First-principles data

* Ni3PdSc4 (space group R-3m), Au_Pd, 1 in 4: HSE substitution energy 0.51 eV
* In2AuLa3Mg3 (space group P31m), Al_In, 1 in 12: HSE substitution energy 0.45 eV
* AlSb (space group F-43m), Re substituting for Al, 1 in 16: r²SCAN substitution energy 3.87 eV
* GaMo4GeC2 (space group P-6m2), Sb_Ge, 1 in 4: r2SCAN+SOC (remark: doubtful: it includes the strain energy of another functional's geometry) substitution energy 0.88 eV
* cubic ZnS, Te_Zn, 1 in 16: GGA-PBEsol substitution energy 3.73 eV
* Mo2Zr2C3 (space group P-1), Cl_C (next to 3 Mo and 3 Zr), 1 in 15: DFT-LDA (remark: doubtful: it includes the strain energy of another functional's geometry) substitution energy 2.06 eV
* PtAg (space group Pmmn), Pb substituting for Ag, 1 in 16: r²SCAN (remark: doubtful: it includes the strain energy of another functional's geometry) substitution energy 0.40 eV
* Ta2BaKO6 (space group I4/mmm), N_O, 1 in 18: r²SCAN substitution energy 2.79 eV
* Ga2Ru2La (space group I4/mmm), Au_Ru, 1 in 10: GGA-PBEsol substitution energy -1.12 eV
* Sn2NbHfS8 (space group P3m1), Br_S (site 7 of 8), 1 in 24: MACE-MPA-0 (machine-learned potential) (remark: doubtful: it includes the strain energy of another functional's geometry) substitution energy -0.01 eV
* zincblende BeSe (space group F-43m), Si_Be, 1 in 27: r²SCAN substitution energy 4.48 eV
* L12 TiPt3 (space group Pm-3m), Fe substituting for Ti, 1 in 8: GGA-PBEsol (remark: doubtful) substitution energy 2.36 eV
* Sc4Ru2GaSn (space group R-3m), Pb substituting for Sn, 1 in 4: r²SCAN substitution energy 0.66 eV
* Al2In4NP5 (space group Pm), Si_P (site 4 of 5), 1 in 10: PET-OMat-S (machine-learned potential) substitution energy 1.86 eV
* VNbTaC2 (space group R3m), B_C (next to 3 Ta and 3 V), 1 in 14: HSE substitution energy -0.08 eV
* LT-PtTiGe, Sc_Pt, 1 in 8: MS0 (remark: doubtful: it includes the strain energy of another functional's geometry) substitution energy 5.74 eV
* CTAS (Ca3Al3Si2TaO14), Cd_Al, 1 in 9: optB88-vdW (remark: doubtful: it includes the strain energy of another functional's geometry) substitution energy 7.93 eV
* IrLaCa2Sr (space group P2/m), Rh_Ir, 1 in 6: HSE (remark: doubtful: it includes the strain energy of another functional's geometry) substitution energy -0.22 eV
* stannite ZnCu2GeTe4, Pt_Zn, 1 in 4: GGA-PBEsol (remark: doubtful) substitution energy 0.75 eV
* RhU2C2 (space group I4/mmm), B_C, 1 in 10: r²SCAN (remark: doubtful) substitution energy 1.10 eV
* rocksalt InTe, Hf_In, 1 in 16: MS-B86bl (remark: doubtful: it includes the strain energy of another functional's geometry) substitution energy -0.66 eV
* PdRh3 (space group P4/mmm), Ir_Rh (next to 12 Rh), 1 in 24: mBEEF (remark: doubtful: it includes the strain energy of another functional's geometry) substitution energy -0.18 eV
* HfGe (space group Fm-3m), As_Ge, 1 in 16: GGA-PBEsol substitution energy -0.82 eV
* TlLi3 (space group Fm-3m), Sn_Tl, 1 in 8: MS1 (remark: doubtful: it includes the strain energy of another functional's geometry) substitution energy -0.45 eV